Calculated properties

| compound | space group | case | functional | remark | result |
|---|---|---|---|---|---|
| the reaction Ir(C2H4)2(Cp)* → Ir(C2H4)(Cp)* + C2H4* on Ir(211) precovered with 1.6 (Cp) per nm² | - | 1.82 nm² cell | harmonic transition-state theory on RPBE//rev-vdW-DF2 | may be too fast, as any rise to the separated fragments isn't counted | log₁₀ of the reaction probability per gas-surface collision at 300 °C, without blocking by the layer -17.9 |
| reactant-side minimum of the gas-phase protolysis Co(acetylacetonate)2 + (CH3)3CNH2 → Co((CH3)3CNH)(acetylacetonate) + acetylacetone | - | quartet; Hacac: acetylacetone (enol), acac: acetylacetonate | ωB97X-D3(BJ) | - | Co-O internuclear distance for the bond broken in going from reactants to products 1.98 Å; cobalt-oxygen bond order from Mayer analysis for the bond that the reaction breaks 0.78; H-N internuclear distance for the bond broken in going from reactants to products 1.02 Å; hydrogen-nitrogen bond order from Mayer analysis for the bond that the reaction breaks 0.96; Co-N bond distance (bond that forms during the reaction) 2.12 Å; MBO(Co–N) for the bond formed during the reaction 0.39 |
| Al(N(CH3)2)3 adsorbed on Al-terminated RuAl(100) precovered with 11.2 F per nm² | - | 1.61 nm² cell | rev-vdW-DF2 | this method missed its lab check on clean surfaces; the layer rearranges into a higher form than its reference, and a lower one may exist; the search may have missed a lower arrangement of the layer | binding energy to the surface (negative if bound) -3.35 eV |
| amorphous oxide of In and Ga in the atomic ratio 2:1 | - | Ga atom (neighbours O at 1.80, 1.86, 1.88 and 1.89 Å; nearest metal In at 2.98 Å; 2.52 Å from the defect) at an O vacancy (charge +2; the missing O was bonded to 3 Ga; nearest metals Ga at 2.2 Å, Ga at 2.5 Å, Ga at 2.6 Å, Ga at 2.8 Å and Ga at 3.1 Å) | r²SCAN ΔSCF | not checked against measurements; a learned potential made the glass; the structure isn't a minimum in HSE06; without the cell's charged background, about 0.2 eV higher per unit of positive charge | ΔBE(Ga 2p) relative to the Ga mean in the defect-free film 0.53 eV |
| fluorinated monoclinic HfO2(-111), with 18.3 F per nm² | - | reaction Hf* + 4 F* + 3 H(Me2amd)(g) → Hf vacancy + HfF(Me2amd)3(g) + 3 HF(g) (Me2amd = N,N'-dimethylacetamidinate) at a top Hf atom (originally bonded to 6 F; already out on the surface, 6.3 Å from its lattice site), in a rebuilt form of the surface, 1.31 nm² cell | HSE06-D3(BJ)//r²SCAN+rVV10 | r2SCAN+rVV10 missed its lab check on which materials etch; the surface has many rebuilt forms, and lower ones may exist; the surface is metastable, as it has a lower form | ΔE_rxn per atom removed (overall reaction) 3.59 eV |
| anatase titanium dioxide | I41/amd | Mn incorporated on the Ti sublattice, charge +1, spin 2, about Cs symmetry, nucleus: O with 1 Mn at 1.88 Å and 2 Ti at 1.95 to 2.02 Å, 1.88 Å from the atom with the most spin, mean of 2 alike | HSE06 | a lower, rearranged state exists; a state with opposed spins is lower; the ground state is unsure | local p-channel spin population (PAW-sphere projection) 0.056 electrons |
| amorphous oxide of In and Zn in the atomic ratio 5:1 | - | O atom (of a hydroxyl; neighbours Zn at 2.17 Å (which has 5 O), In at 2.19 Å (5 O), In at 2.34 Å (6 O); H at 0.969 Å; 0.97 Å from the defect) at interstitial H (charge +1; as a hydroxyl; nearest metals Zn at 2.5 Å, In at 2.6 Å, In at 2.6 Å, In at 3.0 Å and Zn at 3.2 Å), 1 eV broadening, energy scale calibrated to ZnO's measured peak | r²SCAN with half a core hole | not checked against measurements; a learned potential made the glass | O K-edge absorption cross section at the 1st of 2 peaks 1.14 Mb; O K-edge absorption cross section at the 2nd of 2 peaks 1.17 Mb |
| YF3 (010) surface | - | reaction Y* + F* + HBr(g) → YBr* + HF(g) at a top Y atom (originally bonded to 8 F), 1.66 nm² cell | RPBE//r²SCAN+rVV10 | not checked against measurements | reaction energy of the ligand's uptake 0.33 eV |
| Al atom migration along the coincidence-matched Rh(111)/TiN(111) heterointerface with N-terminated TiN | - | matched at 16:13 surface cells, rotated by 13.9°, TiN strained by -0.4% and -0.4% | RPBE | the same calculation in r2SCAN missed its lab check; an idealized interface | relative energy of substitutional Al, referenced to the most stable Al state there 0.00 eV; energy of the Al_Rh–v_Rh pair above the most favourable Al configuration there 0.25 eV |
| V_O near the SiO2/Si0.5Ge0.5(001) interface, Si0.5Ge0.5 strained to Si | - | 0.9 Å into the Si0.5Ge0.5 from interface 1, total charge 0, reaction: Si-Si + H2O → Si-OH + H-Si | r2SCAN | one path at one site in one model; the bonds that change differ from those named; the reactants have a lower arrangement; not checked against measurements | barrier for the forward reaction 0.32 eV; energy of the final state relative to the initial state -1.20 eV |
| first transition state in the aqueous cleavage of the Si-C bond of Si(OH)-CH2 at a corner of the cage Si4(CH2)6, whose other corners bear H (a cluster model of SiC) by acid hydrolysis with H3O⁺ | - | 3 further explicit waters, etchant at 1 mol/L, dissociative path; at this point: Si-C breaks and 3 H transfers | B3LYP-D4/C-PCM | - | internuclear distance of the scissile Si–C bond to the leaving group 2.025 Å; imaginary-mode frequency ν_i (magnitude) 147 1/cm |
| clean (111) surface of copper | - | C atom (bonded to 3 H and C; one of 12 alike) of intact adsorbed Hf(OtBu)4, coverage 0.67 per nm² | r²SCAN on r²SCAN+rVV10 geometries | a charge-transfer final state, so the main line may lie higher | Bader charge on C in the core-hole state, including the charge of the hole -1.12 e; gain in QTAIM electron population of the adsorbate due to the core hole (exaggerates the charge transfer) 0.45 |